Compound	Space group	Case	Functional	Remark	Result
BaCuSb	P6₃/mmc	biaxial ε_∥ = +1.5%, (101̄0) plane	CHGNet 0.3.0+D3(BJ) (machine-learned potential)	-	volume 28.3 Å³ per atom
Sr2UCu2S5	C2/m	-	PBEsol	-	net moment 0.20 μB per atom
CaK₂Se₂	P3̄m1	-	r2SCAN+D3(BJ)	-	calculated smallest direct gap 2.682 eV
FePt₅	P4/mmm	-	r²SCAN	doubtful	volume 14.9 Å³ per atom
CuGaSiTe₄	I4̄	in the unit cell of CuInSiTe₄	WC	doubtful	mean electron mass 0.13 electron masses
Ag5SbS4	C2/m	-2% uniaxial strain along [100]	SOGGA	-	energy relative to the unstrained cell 1.907 meV/atom; uniaxial stress, positive in tension -1.537 GPa
ordered La₄AsSbSe₀.₅S₁.₅	C2/m	-	PET-OMat-S (machine-learned potential)	-	lowest optical phonon at the zone centre (negative if imaginary) 65.97 cm⁻¹
Mg2LaTaO6	R-3	-	PBEsol	-	shear modulus (Hill average) 79.14 GPa; Young's modulus (Hill average) 203.3 GPa; elastic constant C11 275.0 GPa; elastic constant C12 113.8 GPa; elastic constant C13 93.41 GPa
Ca₂ScAuS₆	Fm3̄m	-	PET-OMat-S (machine-learned potential)	-	lowest optical phonon at the zone centre (negative if imaginary) -165.9 cm⁻¹
Zr3TiC2Sn2	P3m1	+1.2% uniaxial strain along [11-20]	PBEsol+DMFT	-	largest lasting moment of a d shell in the paramagnet 0.072 μB; largest instantaneous moment of a d shell 1.561 μB; mass enhancement of the quasiparticles 1.038
YNi2B2	Fddd	-	LDA	-	density of states within about 0.2 eV of the Fermi level 0.556 states/eV per atom
CaCu₄In₂Sn	R3̄m	-	SOGGA	-	volume 18.7 Å³ per atom